Calculated properties

compound  space group  method  result
Yb2Pd(BO3)2  P-1  r2SCAN  free-carrier plasma frequency 0.15 eV; √⟨v_F²⟩ 0.08 ×10⁵ m/s; product of resistivity and mean free path 196 ×10⁻¹⁶ Ω m²; minimum unscreened plasma frequency 0.05 eV; largest principal plasma frequency 0.25 eV; resistivity × MFP along the best axis 74.3 ×10⁻¹⁶ Ω m²
SrCuThSe₄  P2₁/m, monoclinic  r2SCAN+rVV10  free-carrier plasma frequency 3.04 eV; √⟨v_F²⟩ 10.6 ×10⁵ m/s; product of resistivity and mean free path 56.1 ×10⁻¹⁶ Ω m²; minimum unscreened plasma frequency 0.08 eV; largest principal plasma frequency 5.27 eV; resistivity × MFP along the best axis 18.7 ×10⁻¹⁶ Ω m²
ScMg4Ga5  P4/mmm  r2SCAN  free-carrier plasma frequency 6.86 eV; √⟨v_F²⟩ 9.39 ×10⁵ m/s; product of resistivity and mean free path 10.5 ×10⁻¹⁶ Ω m²; minimum unscreened plasma frequency 5.89 eV; largest principal plasma frequency 7.30 eV; resistivity × MFP along the best axis 9.68 ×10⁻¹⁶ Ω m²
Ti5NbAl2  I4/mmm  r2SCAN  free-carrier plasma frequency 3.11 eV; √⟨v_F²⟩ 3.07 ×10⁵ m/s; product of resistivity and mean free path 16.3 ×10⁻¹⁶ Ω m²; minimum unscreened plasma frequency 1.64 eV; largest principal plasma frequency 3.63 eV; resistivity × MFP along the best axis 12.2 ×10⁻¹⁶ Ω m²
Au5Sn  R32  r2SCAN  free-carrier plasma frequency 6.62 eV; √⟨v_F²⟩ 10.6 ×10⁵ m/s; product of resistivity and mean free path 12.3 ×10⁻¹⁶ Ω m²; minimum unscreened plasma frequency 6.01 eV; largest principal plasma frequency 6.90 eV; resistivity × MFP along the best axis 11.2 ×10⁻¹⁶ Ω m²
BaPt₄Sn₂  I4/mcm, tetragonal  r2SCAN  free-carrier plasma frequency 4.11 eV; √⟨v_F²⟩ 5.61 ×10⁵ m/s; product of resistivity and mean free path 17.5 ×10⁻¹⁶ Ω m²; minimum unscreened plasma frequency 3.54 eV; largest principal plasma frequency 5.07 eV; resistivity × MFP along the best axis 11.5 ×10⁻¹⁶ Ω m²
CuAgZnGa  P4mm  r2SCAN  free-carrier plasma frequency 8.33 eV; √⟨v_F²⟩ 12.9 ×10⁵ m/s; product of resistivity and mean free path 9.57 ×10⁻¹⁶ Ω m²; minimum unscreened plasma frequency 8.25 eV; largest principal plasma frequency 8.50 eV; resistivity × MFP along the best axis 9.39 ×10⁻¹⁶ Ω m²
PrAu₃Al₇  R3̄c, rhombohedral  r2SCAN  free-carrier plasma frequency 3.58 eV; √⟨v_F²⟩ 7.11 ×10⁵ m/s; product of resistivity and mean free path 28.4 ×10⁻¹⁶ Ω m²; minimum unscreened plasma frequency 2.15 eV; largest principal plasma frequency 4.11 eV; resistivity × MFP along the best axis 22.0 ×10⁻¹⁶ Ω m²
Pt₃In₅Sn  C2/c, monoclinic  r2SCAN  free-carrier plasma frequency 6.24 eV; √⟨v_F²⟩ 9.62 ×10⁵ m/s; product of resistivity and mean free path 12.8 ×10⁻¹⁶ Ω m²; minimum unscreened plasma frequency 6.06 eV; largest principal plasma frequency 6.34 eV; resistivity × MFP along the best axis 12.0 ×10⁻¹⁶ Ω m²
V₃W₃Ge₂  R32, rhombohedral  r2SCAN  free-carrier plasma frequency 3.25 eV; √⟨v_F²⟩ 3.83 ×10⁵ m/s; product of resistivity and mean free path 18.3 ×10⁻¹⁶ Ω m²; minimum unscreened plasma frequency 3.23 eV; largest principal plasma frequency 3.29 eV; resistivity × MFP along the best axis 18.0 ×10⁻¹⁶ Ω m²
Ba₂NiRuO₆  Fm3̄m, cubic  r2SCAN+U  free-carrier plasma frequency 1.26 eV; √⟨v_F²⟩ 1.01 ×10⁵ m/s; product of resistivity and mean free path 34.1 ×10⁻¹⁶ Ω m²; spin polarization P of the electric current 100 %
YPt2Sn  P21/m  r2SCAN  free-carrier plasma frequency 4.35 eV; √⟨v_F²⟩ 6.42 ×10⁵ m/s; product of resistivity and mean free path 17.4 ×10⁻¹⁶ Ω m²; minimum unscreened plasma frequency 3.16 eV; largest principal plasma frequency 5.41 eV; resistivity × MFP along the best axis 11.6 ×10⁻¹⁶ Ω m²
SrMg2In3  Cmcm  r2SCAN  free-carrier plasma frequency 3.63 eV; √⟨v_F²⟩ 6.48 ×10⁵ m/s; product of resistivity and mean free path 25.2 ×10⁻¹⁶ Ω m²; minimum unscreened plasma frequency 3.29 eV; largest principal plasma frequency 4.11 eV; resistivity × MFP along the best axis 19.7 ×10⁻¹⁶ Ω m²
LaNiAs₂  I4̄m2, tetragonal  r2SCAN  free-carrier plasma frequency 3.99 eV; √⟨v_F²⟩ 5.51 ×10⁵ m/s; product of resistivity and mean free path 17.3 ×10⁻¹⁶ Ω m²; minimum unscreened plasma frequency 3.96 eV; largest principal plasma frequency 4.05 eV; resistivity × MFP along the best axis 16.0 ×10⁻¹⁶ Ω m²
MgRhSn  P6̄2m, hexagonal  r2SCAN  free-carrier plasma frequency 4.59 eV; √⟨v_F²⟩ 5.80 ×10⁵ m/s; product of resistivity and mean free path 15.0 ×10⁻¹⁶ Ω m²; minimum unscreened plasma frequency 4.20 eV; largest principal plasma frequency 4.78 eV; resistivity × MFP along the best axis 13.3 ×10⁻¹⁶ Ω m²
Ca2CuN2  I4/mmm  r2SCAN  free-carrier plasma frequency 1.89 eV; √⟨v_F²⟩ 1.83 ×10⁵ m/s; product of resistivity and mean free path 32.1 ×10⁻¹⁶ Ω m²; minimum unscreened plasma frequency 1.83 eV; largest principal plasma frequency 1.92 eV; resistivity × MFP along the best axis 32.1 ×10⁻¹⁶ Ω m²
SrCaZn₂Ge₂  P3̄m1, trigonal  r2SCAN  free-carrier plasma frequency 1.22 eV; √⟨v_F²⟩ 3.33 ×10⁵ m/s; product of resistivity and mean free path 137 ×10⁻¹⁶ Ω m²; minimum unscreened plasma frequency 0.82 eV; largest principal plasma frequency 1.38 eV; resistivity × MFP along the best axis 121 ×10⁻¹⁶ Ω m²
Au3Al  Immm  r2SCAN  free-carrier plasma frequency 6.61 eV; √⟨v_F²⟩ 11.3 ×10⁵ m/s; product of resistivity and mean free path 13.3 ×10⁻¹⁶ Ω m²; minimum unscreened plasma frequency 5.28 eV; largest principal plasma frequency 7.30 eV; resistivity × MFP along the best axis 11.5 ×10⁻¹⁶ Ω m²
Ca₄In₃  R3̄m, rhombohedral  r2SCAN  free-carrier plasma frequency 2.71 eV; √⟨v_F²⟩ 4.91 ×10⁵ m/s; product of resistivity and mean free path 33.7 ×10⁻¹⁶ Ω m²; minimum unscreened plasma frequency 2.35 eV; largest principal plasma frequency 2.88 eV; resistivity × MFP along the best axis 29.9 ×10⁻¹⁶ Ω m²
Zr3Rh2Pd  Cmmm  r2SCAN  free-carrier plasma frequency 5.66 eV; √⟨v_F²⟩ 4.79 ×10⁵ m/s; product of resistivity and mean free path 7.67 ×10⁻¹⁶ Ω m²; minimum unscreened plasma frequency 4.77 eV; largest principal plasma frequency 6.15 eV; resistivity × MFP along the best axis 6.72 ×10⁻¹⁶ Ω m²
Ni₂ZrSb  P6₃/mmc, hexagonal  r2SCAN  free-carrier plasma frequency 3.16 eV; √⟨v_F²⟩ 2.86 ×10⁵ m/s; product of resistivity and mean free path 15.9 ×10⁻¹⁶ Ω m²; minimum unscreened plasma frequency 1.88 eV; largest principal plasma frequency 3.63 eV; resistivity × MFP along the best axis 12.4 ×10⁻¹⁶ Ω m²
Lu₃Ni₇B₂  P6₃/mmc, hexagonal  r2SCAN  free-carrier plasma frequency 2.94 eV; √⟨v_F²⟩ 2.96 ×10⁵ m/s; product of resistivity and mean free path 18.3 ×10⁻¹⁶ Ω m²; minimum unscreened plasma frequency 2.42 eV; largest principal plasma frequency 3.78 eV; resistivity × MFP along the best axis 12.4 ×10⁻¹⁶ Ω m²
Ti8ZnBi2  C2/m  r2SCAN  free-carrier plasma frequency 1.06 eV; √⟨v_F²⟩ 1.28 ×10⁵ m/s; product of resistivity and mean free path 59.3 ×10⁻¹⁶ Ω m²; minimum unscreened plasma frequency 0.97 eV; largest principal plasma frequency 1.14 eV; resistivity × MFP along the best axis 52.2 ×10⁻¹⁶ Ω m²
Pt₂SnBi₂  P2₁/m, monoclinic  r2SCAN+rVV10  free-carrier plasma frequency 4.18 eV; √⟨v_F²⟩ 6.70 ×10⁵ m/s; product of resistivity and mean free path 19.7 ×10⁻¹⁶ Ω m²; minimum unscreened plasma frequency 3.20 eV; largest principal plasma frequency 5.28 eV; resistivity × MFP along the best axis 12.5 ×10⁻¹⁶ Ω m²